DFT results

ωB97M-V//ωB97X-D3(BJ) run on gaseous AlMe(OEt), name: ethoxo(methyl)aluminium finished: cation energy change on optimisation from the neutral molecule's geometry = -0.98 eV, change in anion energy upon geometry optimization from the neutral structure = -0.28 eV
r²SCAN ΔSCF on r²SCAN+rVV10 geometries run on α-cristobalite SiO2(101) with 4.9 single silanols per nm², C atom (in a molecule with no bond to the surface; bonded to H, 2 C and Co; one of 5 alike) of intact adsorbed CoCp(CO)2, coverage 0.61 per nm² (remark: its lab check passed, but had no case like this) finished: C 1s binding energy (referenced to the vacuum level of the adsorbate-free surface, calibrated to one measured line) = 290.95 eV
r²SCAN + Boltzmann transport with a constant mean free path run on orthorhombic MgGa2 intermetallic (Pbam), r2SCAN structure, axes c < a < b (remark: not checked against measurements) finished: three-axis average of the transverse orbital MR at a field-mean free path product of 100 T nm = 3.4 %, three-axis average of the transverse orbital MR at a field-mean free path product of 1000 T nm = 69 %, three-axis-averaged longitudinal orbital magnetoresistance at Bλ = 100 T·nm = 1.5 %, three-axis-averaged longitudinal orbital magnetoresistance at Bλ = 1000 T·nm = 19 %
LAK on r²SCAN geometries run on amorphous InGaZnO4 (cooled at 3 K/ps), Ga atom (bonded to 5 O; to 4 O without the defect; 2.34 Å from the defect) at interstitial H (charge +1; as a hydroxyl; nearest metals Ga at 2.3 Å, Ga at 2.7 Å, In at 2.8 Å, Zn at 2.9 Å and In at 3.0 Å) (remark: such values missed their lab check; a learned potential made the glass; includes a lasting rearrangement of the glass) finished: ⁷¹Ga quadrupolar coupling constant C_Q = -16.8 MHz
r²SCAN+rVV10 run on clean GaAs(001)(2×4)-β2, reaction Ga(CH3)3(g) → Ga(CH3)2* + CH3* (dissociative adsorption; Ga(CH3)2 goes to the As atom and CH3 to the Ga atom) at a threefold atom at the trench's edge and the dimer atom that it bears (bare Ga and bare As), 2.55 nm² cell (remark: this method missed its lab check on barriers; no saddle was found; the barrier from the intact adsorbed state is unknown) finished: forward barrier from the beginning of the reaction path = 0.00 eV
HSE06 on r²SCAN+rVV10 geometries run on anatase TiO2 (101) (bulk I41/amd, free-standing slab, 4 cation layers), at +2% biaxial strain, bare (remark: not checked against measurements; the k-mesh can miss a band edge) finished: ionisation energy (mean of both faces) = 8.48 eV, depth of the conduction band minimum below the vacuum level, averaged over both faces = 4.67 eV, calculated bandgap (counting any surface states) = 3.81 eV
rev-vdW-DF2//r²SCAN+rVV10 run on α-AlF3(01-12) at the pentacoordinated surface site, reaction Al(TMEDA)* + 3 F* → Al vacancy + AlF3(TMEDA)(g) (TMEDA = tetramethylethylenediamine) at a top Al atom (originally bonded to 5 F), 1.92 nm² cell (remark: not checked against measurements) finished: ΔE_des of the etch product = 5.12 eV
ωB97M-V//ωB97X-D3(BJ) run on gas-phase dissociative electron attachment e⁻ + V(OMe)4 → V(OMe)3⁻ + OCH3 (remark: not checked against measurements) finished: thermodynamic energy threshold E_thr at 0 K = 2.55 eV
r²SCAN ΔSCF on r²SCAN+rVV10 geometries run on bare W(110) slab, C atom (in C4H10Ga; bonded to 3 H and C; C-C 1.52 Å) of reacted GaEt3 (split into C4H10Ga (on W) and C2H5 (on W)), coverage 0.88 per nm² (remark: its lab check passed, but had no case like this; other products may be lower) finished: C 1s core-level binding energy (CLBE, Fermi-level reference, aligned to one measured peak) = 284.63 eV
ωB97M-V//PBE0-D3(BJ) run on gas-phase reaction Mg(iPr-amd)2 + NH3 → Mg(NH2)(iPr-amd) + HiPr-amd, iPr-amd: N,N'-diisopropylacetamidinato (remark: not checked against measurements) finished: enthalpy of reaction at 298 K = 116.1 kJ/mol, Gibbs free energy of reaction at 298 K and 1 bar = 97 kJ/mol, Gibbs free energy of reaction at 500 K and 1 bar = 81 kJ/mol, Gibbs free energy of reaction at 700 K and 1 bar = 65 kJ/mol
GGA-PBEsol run on polar o-ZrO2 with 3.12% of the cations replaced by Mg and 1.56% of the O sites left vacant as compensation, (001) film at +3% biaxial strain, one quasi-random Zr31MgO63 cell, single domain, axis 1 the long one and 3 along the polarization as counted from fluorite (remark: not checked against measurements) finished: stiffness matrix element C44 = 67 GPa, stiffness matrix element C55 = 40 GPa, stiffness matrix element C66 = 74 GPa
r²SCAN+rVV10 run on amorphous Si3N4 with 4.3 NH2 and 4.3 NH per nm², reaction [C2H2N3]* + HfCl4 → Cl* + [C2H2N3]HfCl3 at a full inhibitor layer of 1,2,4-triazole (bound by triazole + NH2* → C2H2N3* + NH3; 3.4 per nm²), less one molecule per cell,, 1.16 nm² cell (remark: not checked against measurements; from a constrained structure, not a true saddle; its edge-sharing tetrahedra may be unusually reactive; one patch of a glass that a learned potential made; the slab has a lower form) finished: transition-state energy relative to the separated reactants = 0.24 eV, barrier height measured from the adsorbed state = 2.31 eV
harmonic transition-state theory on rev-vdW-DF2 run on reaction ZrCpCl2* → ZrCpCl* + Cl* on Si-terminated ZrSi2(021) (axes c < a < b) (remark: this method missed its lab check on barriers) finished: log10 of the rate constant of the forward reaction in s⁻¹ at 200 °C = 4.5, log10 of the rate constant of the forward reaction in s⁻¹ at 300 °C = 6.0, log10 of the rate constant of the forward reaction in s⁻¹ at 400 °C = 7.0, log10 k_b (s⁻¹ per site, unit coverages) at 300 °C = 6.6
HISS run on oxygen interstitial (O_i) in amorphous Ga2O3, at a site where it rests at charge 0 as a peroxide ion, with O bonded to Ga at 1.93 Å, Ga at 1.96 Å, and O bonded to Ga at 2.03 Å, Ga at 2.12 Å, Fermi level at the conduction band minimum, against ½O2 (remark: a learned potential made the glass; not checked against measurements, and a related check on crystals missed; one site in one model) finished: ΔE_f (charge 0) = 1.17 eV, ΔE_f (charge -2) = -3.16 eV
HSE06 on r²SCAN geometries run on amorphous InGaZnO_x (In/Ga/Zn molar ratio 3/1/2), O atom (bonded to 4 In; 3.44 Å from the defect) at interstitial H (charge +1; as a hydroxyl; nearest metals Ga at 2.7 Å, In at 2.8 Å, In at 2.8 Å, In at 2.8 Å and Zn at 2.9 Å) (remark: such values missed their lab check; a learned potential made the glass; includes a lasting rearrangement of the glass) finished: C_Q(¹⁷O) = 2.71 MHz
r2SCAN meta-GGA run on polar orthorhombic (Pca21) ZrO2 with Ge on 12.5% of the cation sites, with the dopants filling adjacent cation planes in turn, normal to the polar phase's a axis, stress-free, Zr28Ge4O64 cell, uniform polarization reversal with oxygen crossing the cation planes, through Pbcm (remark: the same calculation in r2SCAN+rVV10 missed its lab check; real films switch at far lower fields) finished: theoretical intrinsic coercivity from the steepest slope of the polarization-reversal path, forward = 16.1 MV/cm, intrinsic coercive field from max. dE/dP along the path, backward switching = 16.7 MV/cm